First-principles data

Q: What does DFT (PBEsol) give for VPdSi [P6_3mc, No. 186] (with the lattice vectors of VCoSi)?
A: The computed electronic band gap is 0.00 eV.

Q: What does evGW0@r2SCAN give for Hg2Zn3S5 [R3m, No. 160]?
A: The computed electronic band gap is 1.58 eV.

Q: What does hybrid DFT (HSE06) give for In4AlSb5 [I-4m2, No. 119] (shear strain of +2.25% between the [110] and [001] directions)?
A: The computed min. direct gap is 0.537 eV.

Task: estimate the hybrid DFT (HSE06) result for Gd2BiO2 [I4/mmm, No. 139] (+0.5% strain applied along the [001] axis).
Answer: D(E) averaged from about 0.2 eV below to about 0.2 eV above E_F 0.106 states/eV per atom, electron spin polarization in an energy window around E_F -1.53 %, maximum local spin moment 6.932 μ_B, E_strained − E_unstrained 0.148 meV/atom and stress along the uniaxial loading direction (positive for tension) 0.473 GPa